Computed values

When MnFe2Si (Fm-3m) is calculated with TM, the electronic density of states near the Fermi level (within about 0.4 eV) is 0.749 states/eV per atom, the spin polarisation in the vicinity of the Fermi level is 90.68 % and the maximum local spin moment is 2.412 Bohr magnetons.

We ran HSE06 on Ta (P63/mmc) and found that its electronic density of states near the Fermi level (within about 0.4 eV) is 0.532 states/eV per atom.

We ran LAK on a neutral Cu_P center in orthorhombic MgCuPI (Pmm2) (periodic cell with 32 atoms) and found that its electronic density of states near the Fermi level (within about 0.4 eV) is 0.372 states/eV per atom.

We ran r2SCAN+rVV10+SOC on Au substituting for Li in Li3BaNb4O12 (Im-3) (1 in 6) and found that its electronic density of states near the Fermi level (within about 0.4 eV) is 0.145 states/eV per atom.

When tetragonal TaPt2 (I4/mmm) is calculated with AM05, the electronic density of states near the Fermi level (within about 0.4 eV) is 0.403 states/eV per atom.

When a Cl_Se center (site 4 of 6) in trigonal Pt5Se6Te4 (P3m1) (substitution level 1/18) is calculated with r2SCAN+D3(BJ), the electronic density of states near the Fermi level (within about 0.4 eV) is 0.309 states/eV per atom.

We ran r2SCAN+D3(BJ) on orthorhombic YCuSi (Pmmm) and found that its electronic density of states near the Fermi level (within about 0.4 eV) is 0.443 states/eV per atom.

When Mg3Zr (P4/mmm) is calculated with r2SCAN-L, the electronic density of states near the Fermi level (within about 0.4 eV) is 0.603 states/eV per atom.

When a Ta_Ca center (4-fold site) in triclinic Ca5Pd2 (P-1) (substitution level 1/20) is calculated with MS-PBEl, the electronic density of states near the Fermi level (within about 0.4 eV) is 0.706 states/eV per atom.

When a Cu_Au center (next to 6 Al) in orthorhombic Sr2Au5Al5 (Pmmm) (substitution level 1/10) is calculated with r2SCAN+SOC, the electronic density of states near the Fermi level (within about 0.4 eV) is 0.354 states/eV per atom.

We ran LAK on cubic Sr4Sb3 (I-43d) and found that its electronic density of states near the Fermi level (within about 0.4 eV) is 0.747 states/eV per atom.

When a neutral V_Ge center (next to 1 Si and 3 Sn) in monoclinic GeSiCSn (Pm) (periodic cell with 32 atoms) is calculated with r2SCAN+SOC, the electronic density of states near the Fermi level (within about 0.4 eV) is 0.130 states/eV per atom.

We ran r2SCAN+SOC on an I_S center in luzonite Cu3AsS4 (substitution level 1/16) and found that its electronic density of states near the Fermi level (within about 0.4 eV) is 0.296 states/eV per atom.

When rhombohedral SnGe3 (R3m) is calculated with OFR2, the electronic density of states near the Fermi level (within about 0.4 eV) is 0.068 states/eV per atom.

We ran HSE06 on monoclinic Ba3Rh7B2 (C2/m) and found that its electronic density of states near the Fermi level (within about 0.4 eV) is 0.451 states/eV per atom.

When orthorhombic La4PSb3 (Cmmm) is calculated with PBEsol, the electronic density of states near the Fermi level (within about 0.4 eV) is 0.230 states/eV per atom.